{"compound": "Al1 Ga1 In2 O6", "space_group": "Cm, #8", "method": "GGA-PBEsol", "remark": "doubtful: it includes the strain energy of another functional's geometry", "formation energy referenced to the C2/m phases of InAlO3 and InGaO3 [meV per atom]": 3.688}